* Si(001)–SiO2 interface subjected to a biaxial compression of 1.5%, O dangling bond (backed by one Si) (charge -1; 5.4 Å into the amorphous SiO2 from the interface; nearest its centre are O at 0.0 Å, Si at 1.5 Å and O at 2.7 Å) in a stack: PBEsol on HSE06 geometries (remark: atoms' shifts narrowly missed their lab check; one small model of the interface) change in O 1s binding energy on introducing the defect (initial-state model, single atom, higher in value of 2 kinds of site 3.2 Å from the defect centre) -0.82 eV, initial-state Si 2p BE with the defect minus that without it, for one atom 3.5 Å from the defect center -0.99 eV, initial-state Si 2p BE with the defect minus that without it, for one atom 3.6 Å from the defect center -0.85 eV, average initial-state Si 2p BE shift due to the defect for the 2 atoms in the lower-valued of 2 groups 3.7 Å from its center -0.90 eV, change in Si 2p binding energy on introducing the defect (initial-state model, single atom, higher in value of 2 kinds of site 3.7 Å from the defect centre) -0.79 eV, initial-state O 1s BE with the defect minus that without it, for one atom 3.7 Å from the defect center -0.74 eV
* HfO2/SiO2/Si0.5Ge0.5(001) (channel strained to Si), Si dangling bond (backed by two Si and one Ge) (charge -1; 0.2 Å into the Si0.5Ge0.5 from the Si0.5Ge0.5/SiO2 interface at the channel's upper face; nearest its centre are Si at 0.0 Å, Si at 2.4 Å and Si at 2.4 Å) in a stack: PBEsol on HSE06 geometries (remark: atoms' shifts narrowly missed their lab check; one small model of the interface; the alloy is an ordered stand-in) initial-state O 1s BE shift due to the defect for the atom with the lower of 2 distinct values 4.3 Å from its center -0.27 eV, change in O 1s binding energy on introducing the defect (initial-state model, single atom, higher in value of 2 kinds of site 4.3 Å from the defect centre) -0.20 eV, defect-induced Si 2p XPS binding energy shift in the initial-state approximation, averaged over 2 atoms located 4.3 Å from the center of the defect -0.26 eV
* amorphous HfO2/amorphous InGaZn4O7 heterostructure, O vacancy (charge +2; 0.6 Å into the amorphous InGaZn4O7 from the interface; nearest its centre are O at 2.0 Å, O at 2.3 Å and Hf at 2.4 Å) in a stack: PBEsol on HSE06 geometries (remark: atoms' shifts narrowly missed their lab check; one small model of the interface; includes a wider rearrangement of the stack) initial-state O 1s BE with the defect minus that without it, for one atom 3.3 Å from the defect center 0.32 eV, initial-state Zn 2p BE with the defect minus that without it, for one atom 3.4 Å from the defect center 0.43 eV, initial-state Zn 2p BE with the defect minus that without it, for one atom 3.5 Å from the defect center 0.25 eV, initial-state O 1s BE with the defect minus that without it, for one atom 3.5 Å from the defect center 0.34 eV, initial-state O 1s BE with the defect minus that without it, for one atom 3.6 Å from the defect center 0.17 eV
* 4H-SiC(1-100) with an overlayer of SiO2, O vacancy (charge +2; 5.4 Å into the amorphous SiO2 from the interface; nearest its centre are Si at 2.0 Å, O at 2.0 Å and O at 2.4 Å) in a stack: PBEsol on HSE06 geometries (remark: atoms' shifts narrowly missed their lab check; one small model of the interface) initial-state O 1s BE with the defect minus that without it, for one atom 3.3 Å from the defect center 1.47 eV, initial-state O 1s BE with the defect minus that without it, for one atom 3.7 Å from the defect center 0.89 eV, initial-state Si 2p BE shift due to the defect for the atom with the lower of 2 distinct values 3.8 Å from its center 0.98 eV, change in Si 2p binding energy on introducing the defect (initial-state model, single atom, higher in value of 2 kinds of site 3.8 Å from the defect centre) 1.43 eV